First-principles data

Compound  Symmetry  System  Functional  Result
BaSiF6  Fm-3m  -  vdW-DF-cx  calculated E_gap 6.97 eV
orthorhombic BiN2F5  Immm  +3.6% shear deformation between [010] and [100]  rMGGAC  calculated E_gap 3.33 eV
cubic SnTi3C  Pm-3m  -  LAK  formation energy per atom -0.55 eV/atom
tetragonal Sb2S  P4/nmm  -  rVV10  lowest ω_opt(Γ) (< 0 if imaginary) -69.80 cm⁻¹
rhombohedral Pd3Ca2As  R-3m  -  r²SCAN  formation energy per atom -0.82 eV/atom
CuPt-type In0.5Al0.5P  -  under biaxial strain of -3% in the (0001) plane  PBEsol  lowest ω_opt(Γ) (< 0 if imaginary) 70.50 cm⁻¹; direction-averaged lattice contribution to the thermal conductivity at 300 K 33.69 W m⁻¹ K⁻¹; in-plane (⊥ c) lattice thermal conductivity at 300 K 36.21 W m⁻¹ K⁻¹; phonon thermal conductivity along the c-axis at 300 K 28.65 W m⁻¹ K⁻¹; mean κ_lat of the monoisotopic crystal at T = 300 K 33.80 W m⁻¹ K⁻¹
monoclinic ordered Ca2Mg0.5Cd0.5Pd2  C2/m  -  r²SCAN  ρ 5.305 g/cm3; mean nearest-neighbour (NN) spacing 2.823 Å; a 7.349 Å; lattice constant b 8.724 Å; c-axis length 7.357 Å; lattice angle β of the conventional cell 106.4 deg
Sb2SSeTe  P21/m  +3% biaxial strain in the (010) plane  evGW@r²SCAN  calculated lowest direct bandgap 0.879 eV
BaPtCu4  P-6m2  -  PET-OMAD-S (machine-learned potential)  lowest ω_opt(Γ) (< 0 if imaginary) 60.89 cm⁻¹
monoclinic AgGeSeS2  C2/m  -  rVV10  formation energy per atom -0.21 eV/atom
rhombohedral ordered Mg0.5Zn0.5S  R3m  -  r²SCAN  a 3.901 Å; c-axis length 19.16 Å; ρ 3.034 g/cm3; mean nearest-neighbour (NN) spacing 2.362 Å; shortest center-to-vertex distance in the Mg coordination polyhedron 2.408 Å; d_max from Mg to its first coordination shell 2.450 Å
tetragonal Al3PtLa  I4mm  -  TPSS  formation energy per atom -0.81 eV/atom
triclinic ordered BaTeSe0.5S0.5  P1  +2.4% biaxial (001) strain at constant perpendicular cell length  PET-OMat-S (machine-learned potential)  lowest ω_opt(Γ) (< 0 if imaginary) 23.02 cm⁻¹
cubic GaBaH5  F-43m  -  HSE06  formation energy per atom -0.28 eV/atom
cubic RuHfK2O6  Fm-3m  -  SevenNet-0 (machine-learned potential)  average volume per atom 13.1 Å³/atom
trigonal ordered Mg0.5Hg0.5Te  P3m1  -  HSE06  formation energy per atom -0.65 eV/atom